{"formula": "monoclinic Ba₃Ga₄Si₂", "sg": "C2/m, monoclinic", "case": "neutral Va_Si defect, 27-site supercell, all Δμ = 0 relative to the elemental phases", "xc": "DFT-r2SCAN", "formation enthalpy [eV]": 2.02}